PBE gives NiCo₂Al₂ (P3m1) a magnetic moment of 0.46 μB per atom. r2SCAN predicts that Cs (Im-3m) (-2.4% uniaxial strain along [001], other dimensions held) has a DOS within ~0.2 eV of EF of 1.183 states/eV per atom and a Fermi-surface average of vF of 6.089 10⁵ m/s. PBEsol gives CdZnO2 (P3m1) (at 10 GPa) a lattice constant a of 3.265 Å, a c lattice constant of 16.74 Å, a mass per unit volume of 6.762 g/cm³, a ⟨dNN⟩ of 1.998 Å, a shortest Zn nearest-neighbour distance of 1.894 Å and a maximum first-shell Zn–neighbour separation r_max of 1.972 Å. PBEsol predicts that BaHfO2S (P4/mmm) (remark: doubtful) has a hole eff. mass (directional harmonic avg.) of 1.450 m_0. PBE+D3(BJ) gives 2H-WSe₂ a calculated energy gap of 0.85 eV. When WSe2 (P63/mmc) is measured, the band gap is 1.22 eV (indirect). PBEsol gives chalcopyrite CuGaSe₂ (under biaxial strain of -0.8% in the (001) plane) a calculated Eg^dir of 0.181 eV. Measurements on unstrained CuGaSe2 (chalcopyrite, I-42d) find a band gap of 1.67 eV (direct). PBE predicts that RuFe₃Si₄ (R3) has a modulus of rigidity (Hill average) of 125.5 GPa, a VRH-averaged elastic modulus E of 315.7 GPa, an elastic constant C11 of 383.4 GPa, an elastic constant C12 of 130.8 GPa, an elastic constant C13 of 126.2 GPa and an elastic constant C33 of 418.7 GPa. r2SCAN gives CoCO₃ (R3̄c) (in the MnCO₃ lattice) a maximum atom-resolved spin moment of 2.635 μ_B.